First-principles data

low-density amorphous structure of InGaZnO$_{4}$ at 5.24 grams per cubic centimetre, Ga atom (bonded to 4 O at 1.79 to 1.86 Å), defect-free, quenched sample 5 by r²SCAN with semicore states (remark: such values missed their lab check; a learned potential made the glass) → NQCC C_Q for Ga-71 16.4 MHz
amorphous SiO$_{2}$ dried to 1.4 free OH per nm², with strained Si atoms exposed, reaction GeCl4 → GeCl3* + Cl* (opening one of the surface's Si-O bonds), 1.45 nm² cell, gas at 10 Pa by transition-state theory on rev-vdW-DF2//r²SCAN+rVV10 (remark: this method missed its lab check on sticking probabilities; one patch of a glass that a learned potential made; the product can fall back, so it assumes a further step that takes 1 s; the slab has a lower form; with estimated vibrations) → log10(net TOF / s⁻¹) at 150 °C, without competing reactions -3.7, log10(net TOF / s⁻¹) at 250 °C, without competing reactions -5.4, log10(net TOF / s⁻¹) at 350 °C, without competing reactions -6.6, log10(net TOF / s⁻¹) at 450 °C, without competing reactions -7.4